At the r²SCAN+U level, UNa2F6 (Immm) shows a U-projected spin moment magnitude from a calculation with spin-orbit coupling of 1.59 Bohr magnetons.
At the r²SCAN+U+rVV10 level, AuFeCl5 (P-1) shows a Fe-projected spin moment magnitude from a calculation with spin-orbit coupling of 3.83 Bohr magnetons.
According to r²SCAN+rVV10, GdBaI4 (C2/c) has a Gd-projected spin moment magnitude from a calculation with spin-orbit coupling of 7.16 Bohr magnetons.
At the r2SCAN level, HgAgRb2F6 (Fm-3m) shows an Ag-projected spin moment magnitude from a calculation with spin-orbit coupling of 0.36 Bohr magnetons.
According to r²SCAN+U, PaAlCoO6 (P312) has a Co-projected spin moment magnitude from a calculation with spin-orbit coupling of 1.00 Bohr magnetons.
According to r²SCAN+rVV10, RbTlAgCl6 (C2) has an Ag-projected spin moment magnitude from a calculation with spin-orbit coupling of 0.40 Bohr magnetons.
At the r2SCAN level, NiTaTi (Fmmm) shows a Ti-projected spin moment magnitude from a calculation with spin-orbit coupling of 0.18 Bohr magnetons and a total spin magnetization with SOC of 0.18 μB per formula unit.
According to r²SCAN+U, FeCu3BiY2Sr3O12 (Amm2) has a Cu-projected spin moment magnitude from a calculation with spin-orbit coupling of 0.53 Bohr magnetons, a Fe-projected spin moment magnitude from a calculation with spin-orbit coupling of 3.70 Bohr magnetons and a total spin magnetization with SOC of 4.00 μB per formula unit.
At the r²SCAN+U level, RbCoPuCl6 (P312) shows a Co-projected spin moment magnitude from a calculation with spin-orbit coupling of 2.69 Bohr magnetons, a Pu-projected spin moment magnitude from a calculation with spin-orbit coupling of 4.56 Bohr magnetons and a total spin magnetization with SOC of 1.86 μB per formula unit.
At the r2SCAN level, ZrPa2Li3Se6 (C2/m) shows a Pa-projected spin moment magnitude from a calculation with spin-orbit coupling of 1.23 Bohr magnetons and a Zr-projected spin moment magnitude from a calculation with spin-orbit coupling of 0.53 Bohr magnetons.
According to r²SCAN+rVV10, NpY2K3S6 (C2/m) has a Np-projected spin moment magnitude from a calculation with spin-orbit coupling of 3.48 Bohr magnetons.
At the r²SCAN+rVV10 level, Rb3TlPu2Se6 (C2/m) shows a Pu-projected spin moment magnitude from a calculation with spin-orbit coupling of 4.05 Bohr magnetons and a total spin magnetization with SOC of 7.77 μB per formula unit.